r²SCAN ΔSCF on r²SCAN+rVV10 geometries gives a C atom (bonded to 3 H and C) of intact adsorbed EtOH on clean (111) facet of bixbyite-structured In2O3 (areal coverage of 0.56 per square nanometer) a core-level C 1s binding energy (from the vacuum level of the adsorbate-free surface, calibrated to one measured line) of 290.55 eV.
r²SCAN + harmonic transition-state theory predicts that an O vacancy near the interface of orthorhombic HfO2(100) on amorphous SiO2 (1.9 Å into the amorphous SiO2 from interface 1, total charge 0, reaction: Si-Si + H2 → Si-H + H-Si) (remark: one path at one site in one model; may include a change elsewhere in the stack; the products have a lower arrangement; only H's modes are counted; no tunnelling; not checked against measurements) has a kinetic isotope effect on the reverse rate, hydrogen over deuterium (at 125 °C) of 2.9 and a kinetic isotope effect on the reverse rate, hydrogen over deuterium (at 400 °C) of 2.0.